Computed values

Compound  Space group  Theory  Remark  Result
Nb2NiSn  P4/mmm  DFT (r2SCAN)  -  shortest Nb–Nb bond length 2.76 Å; NN Ni–Sn separation 2.76 Å
Au2Ba2Sb  C2/m  r2SCAN+rVV10  -  electric field gradient Vzz at Sb -19.3 ×10²¹ V/m²; EFG asymmetry parameter η at the Sb site 0.29; Sb NQCC (absolute value) 254 MHz; position of the highest-frequency peak in the antimony NQR spectrum 75.0 MHz
ScSnY  P4/nmm  DFT (r2SCAN)  -  N(EF) with SOC 0.67 per eV per atom
N5NpTh2  C2/c  DFT (r2SCAN)  -  cell volume per atom 15.4 Å3/atom
AuCoPd6  P4/mmm  hybrid DFT (HSE06)  -  calculated bandgap 0.00 eV
YMnCoB2  I-4m2  DFT (r2SCAN)  -  4d-projected local density of states at the Fermi level per eV per yttrium atom 0.31; 3d-projected local density of states at the Fermi level per eV per manganese atom 0.39; 3d-projected local density of states at the Fermi level per eV per cobalt atom 0.62; 2p-projected local density of states at the Fermi level per eV per boron atom 0.15
CuMgZn  Imma  DFT (r2SCAN)  -  interband imaginary permittivity ε″ at 3 eV 12; interband imaginary permittivity ε″ at 5 eV 3.4
Au4CuPd  C2/m  DFT (r2SCAN)  elastically unstable  stiffness matrix element C46 23.9 GPa
InPtSr3  C2/m  DFT (r2SCAN)  -  Fermi-level density of states 0.52 per eV per atom
Au2Ga2SrZn  P-3m1  DFT (r2SCAN)  -  modulus of rigidity (G) 25.4 GPa; elastic modulus 68.4 GPa; Poisson's ratio 0.35; mass density 9.17 g/cc; hydrostatic bulk modulus 71.5 GPa; AU 1.5
CrO24P6Ti5  P1  r2SCAN+U  -  μ_Cr -2.37 Bohr magnetons
cobaltous iodate  P21  DFT (r2SCAN)  -  effective hole mass along a direction tilted 2° from the normal to the b–c plane 8.2 m0; m* of holes at 2° from the c-axis 25 m0; hole effective mass along b 25 m0